Calculated properties

| compound | space group | system | functional | remark | result | observed |
|---|---|---|---|---|---|---|
| C11b AlCr2 | I4/mmm | - | PBEsol+DMFT | - | maximum PM-phase persistent d-shell moment 0.245 μ_B; instantaneous d-shell moment (maximum over sites) 1.942 μ_B; quasiparticle mass renormalization 1.323 | - |
| orthorhombic Al3PtNbTi | Amm2 | - | PET-OMat-S (machine-learned potential) | without LO-TO splitting | maximum zone-center phonon frequency (no LO-TO splitting) 357 cm⁻¹ | - |
| orthorhombic In3CuRh2 | Cmmm | - | HISS | - | cell volume per atom 16 A^3/atom | - |
| Sn2PtS3Se3 | P3m1 | - | rVV10 | - | elastic tensor component C44 11.30 GPa; Poisson's ratio ν_H in the Hill approximation 0.281 | - |
| tetragonal Ga2AuCuS4 | I-4 | - | r²SCAN+rVV10 | - | calculated band gap 0.8 eV | - |
| hexagonal NbWGe2 | P-6m2 | - | PET-OMAD-S (machine-learned potential) | - | cell volume per atom 16 A^3/atom | - |
| orthorhombic ScSi | Cmcm | keeping the YSi lattice | DFT-r2SCAN | without LO-TO splitting | maximum zone-center phonon frequency (no LO-TO splitting) 290 cm⁻¹ | - |
| Ta2V3 | Fmmm | - | DFT-PBEsol | - | E_form 0.0 eV/atom | - |
| PCl3 | P-1 | - | DFT (LDA) | doubtful | hole effective mass (harmonic mean over directions) 1.687 m₀ | - |
| L12 Pt3Pb | Pm-3m | - | RPA@r²SCAN | - | E_form -0.2 eV/atom | - |
| GeSi3 | P-4m2 | - | DFT-HSE06 | - | calculated band gap 1.0 eV | - |
| rhombohedral Au4PdY | R3m | - | DFT-HSE06 | - | cell volume per atom 19 A^3/atom | - |
| rhombohedral CuSiBiS | R3m | - | DFT-r2SCAN | - | ρ_calc 5.959 g/cm³; average nearest-neighbor distance 2.325 Å; cell parameter a 4.031 Å; c 19.76 Å; Bi-site bond length averaged over the 4 nearest neighbours 2.693 Å | - |
| tetragonal CoCu2Sr2O2S2 | I4/mmm | - | vdW-DF | - | E_form -1.6 eV/atom | - |
| Ni3In | P63/mmc | -2.4% uniaxial strain along [1-100] | DFT-r2SCAN | without LO-TO splitting | maximum zone-center phonon frequency (no LO-TO splitting) 273 cm⁻¹ | - |
| monoclinic In3PAsSb | Cm | - | SevenNet-0 (machine-learned potential) | - | bulk modulus B_0 40 GPa | - |
| YVS4 | P-1 | - | LDA+U | - | cell volume per atom 23 A^3/atom | - |
| wolframite-type VInO4 | P2/c | +3% (001) biaxial strain, out-of-plane dimension fixed | r²SCAN+rVV10 | - | calculated minimum vertical band gap 1.941 eV | - |
| hexagonal Ga2PdAgTi2 | P-6m2 | under 12 GPa | DFT (LDA) | - | electronic density of states near the Fermi level (within about 0.2 eV) 0.651 states/eV per atom | - |
| monoclinic ZnHg2Cd2Se5 | Cm | - | DFT-r2SCAN | - | ρ_calc 6.498 g/cm³; average nearest-neighbor distance 2.580 Å; cell parameter a 14.19 Å; lattice parameter b 4.272 Å; c 10.50 Å; β (conventional cell) 119.2 degrees | - |
| rhombohedral ZrAs | R3m | - | SevenNet-0 (machine-learned potential) | - | ΔE relative to P63/mmc 37.55 meV atom⁻¹ | - |
| Mg2Zn2Se3Te | Cm | - | r²SCAN+rVV10 | - | calculated minimum vertical band gap 2.014 eV | - |
| tetragonal perovskite HfSrO3 | - | - | rMS-RPBEl | - | calculated band gap 4.3 eV | HfSrO3 (cubic perovskite, Pm-3m): band gap = 6.1 eV |
| cubic BAs | - | - | HISS | - | calculated band gap 2.2 eV | band gap = 1.8 eV (approximate value) |